Computed values

Q: What does mTASK give for HgTa8 (I4/mmm)?
A: The average DOS within approximately ±0.2 eV of the Fermi level is 0.678 states/eV per atom.

Q: What does vdW-DF-cx give for Au3Nb4 (P6/mmm) (keeping the Nb4Cu3 lattice) (remark: doubtful)?
A: The average DOS within approximately ±0.2 eV of the Fermi level is 0.757 states/eV per atom.

Task: estimate the optB88-vdW result for AlCV2 MAX phase (P63/mmc) (under uniaxial strain of +3% in the [1-100] direction).
Answer: average DOS within approximately ±0.2 eV of the Fermi level 0.615 states/eV per atom, strain energy E_s 9.507 meV atom⁻¹ and uniaxial stress (tension positive) 7.984 GPa

Q: What does AM05 give for NbMoSi4 (C2/m) (at 1.5 GPa)?
A: The average DOS within approximately ±0.2 eV of the Fermi level is 0.282 states/eV per atom.